| formula | system | theory | remark | stacking energy relative to AbbA BaC [meV per unit cell] | interlayer distance between facing atomic planes [angstrom] |
|---|---|---|---|---|---|
| a bilayer of ZrSSe (S-Zr-Se from the bottom) on GaSe in AbbA CbA stacking | sites lettered from the bottom, anions in capitals, strained to a common lattice | rev-vdW-DF2 | not checked against measurements; sensitive to the choice of valence shells | -16.80 | 3.039 |